DFT results

PET-OMat-S (machine-learned potential) gives ordered ScTe0.5Se0.5 (#187) a V/N of 23.2 Å³/atom.
DFT-LDA gives P(O) (site 2 of 2) in AlSc3O6 (#148) (1 in 24) a cell spin magnetic moment of 1 Bohr magnetons and a maximum local spin moment of 0.507 Bohr magnetons.
HSE06 hybrid DFT gives Ti substituting for W in TaW2Mo2 (R-3m) (1 in 14) a density of states within about 0.4 eV of the Fermi energy of 0.352 states/eV per atom.
r2SCAN meta-GGA predicts that F(O) (4-fold site) in PtCuCaO4 (#74) (1 in 16) has a calculated ε(lowest unoccupied) − ε(highest occupied) of 0.000 eV.
PET-OMat-S (machine-learned potential) gives In2CrSe2S2 (#74) a ΔE_f of -0.53 eV/atom.
DFT-LDA gives Cl(Te) in AlZnCu2Te4 (#121) (1 in 16) (remark: doubtful: it includes the strain energy of another functional's geometry) a substitution energy of -0.75 eV.
BLYP predicts that CoRh2Fe (#119) has a magnetization M of 1.06 μ_B/atom.
DFT (PBEsol) predicts that Cu substituting for Ru (8-fold site) in Ru2RhCoAl4 (R3m) (1 in 8) (remark: doubtful) has a cell spin magnetic moment of 0.277 Bohr magnetons.
rVV10 gives Ta2NiS6 (#12) a V/N of 19.5 Å³/atom.
DFT-LDA gives a slab cut parallel to the (110) plane of Fe2Ge (about 11 Å thick, with Mn for the outermost Fe) a work function of 4.77 eV.
HSEsol predicts that the (100) surface of ScAgAs2 (P4/nmm) (9.6 Å film) (remark: doubtful: it includes the strain energy of another functional's geometry) has a surface energy of 1.22 J m-2.
PBEsol+DMFT gives a two-dimensional structure of Sn3V2Se10 (#12) (1 layer) a calculated energy gap of 0.00 eV.
PET-OMAD-S (machine-learned potential) predicts that Cd2ZnSe3 (Imm2) has a ΔE_f of -0.60 eV/atom.
r²SCAN+D3(BJ) predicts that Sb substituting for S (site 6 of 8) in Mo2VReS8 (Cm) (1 in 16) has an a of 24.90 Å, a lattice parameter b of 3.165 Å, a lattice parameter c of 5.495 Å, a mean distance between the dopant and its 3 nearest neighbours of 2.770 Å and a per-atom volume change ΔV/V_0 of 1.654 %.
r2SCAN meta-GGA predicts that neutral V(Ge) (site 2 of 6) in Sn2Si5CGe6 (#1) (28-atom cell, from the pure elements) has a formation enthalpy of 1.50 eV.
r²SCAN+D3(BJ) predicts that a two-dimensional structure of Ca2SCl2 (#166) (3 layers) has an E_vac − E_VBM of 7.39 eV.
AM05 gives BiAg5Te6 (#12) a density of states within about 0.4 eV of the Fermi energy of 0.516 states/eV per atom.
HSE06 hybrid DFT predicts that neutral V(Ta) in Co2TaB4 (#71) (35-atom cell, from the pure elements) (remark: doubtful: it includes the strain energy of another functional's geometry) has a formation enthalpy of 3.91 eV.
HSE06 hybrid DFT predicts that the (110) surface of Bi2Si2O7 (C2/m) (11.1 Å film) has a surface energy of 0.55 J m-2.
WC gives neutral Y(Sc) in Sc2Y2Ge2N (#139) (35-atom cell, from the pure elements) (remark: doubtful: it includes the strain energy of another functional's geometry) a formation enthalpy of 0.77 eV.
r2SCAN meta-GGA gives neutral V(Pt) (site 3 of 3) in Pt3HfSe6Te2 (#156) (36-atom cell) a density of states within about 0.4 eV of the Fermi energy of 0.334 states/eV per atom.
DFT-LDA gives a (110) slab of Ni2Sc3Mg (#123) (8.9 Å film) a work function of 3.55 eV.
GW (G₀W₀@PBEsol) gives the (100) surface of K2HgGeSe4 (I-42m) (7.9 Å film) a calculated energy gap of 3.81 eV.
HSE12s gives YMg5Ca2 (#139) a density of states within about 0.4 eV of the Fermi energy of 0.594 states/eV per atom.
TM predicts that Ca3InN3 (Cmcm) (remark: doubtful: it includes the strain energy of another functional's geometry) has a ΔE_f of -0.64 eV/atom.
MACE-MPA-0 (machine-learned potential) predicts that a (10-11) slab of mu-phase Ni6Ta7 (8.3 Å film) has a surface energy of 2.69 J m-2.
HSE06 hybrid DFT predicts that Ge(Al) (site 1 of 3) in Al3Ga3P4Sb2 (#8) (1 in 9) has a calculated largest energy gap near the Fermi level of 0.917 eV and a calculated ε(lowest unoccupied) − ε(highest occupied) of 0.000 eV.
MACE-MPA-0 (machine-learned potential) gives a (001) slab of IrNa2O4 (#12) (15.7 Å film) a surface energy of 0.49 J m-2.
LDA+SOC gives In2Pd4Ti3 (#164) a density of states within about 0.2 eV of the Fermi energy of 0.916 states/eV per atom, a maximum local spin moment of 0.065 Bohr magnetons and a maximum absolute m_orb over all atomic sites of 0.000 Bohr magnetons.
r2SCAN meta-GGA gives BiTi (#198) an a of 5.566 Å, a density ρ of 9.896 g/cm³, an average nearest-neighbour interatomic distance of 2.875 Å and a mean separation ⟨d⟩ between bismuth and its 13 closest neighbors of 3.198 Å.
MACE-MPA-0 (machine-learned potential) predicts that ordered CaBiO2I0.25Br0.25Cl0.5 (#8) has a ΔE_f of -2.10 eV/atom.
r2SCAN meta-GGA gives a (100) film of V2WSi2 (about 10 Å thick (on the ordered crystal's own axes), with Ta for the outermost V) a calculated energy gap of 0.00 eV.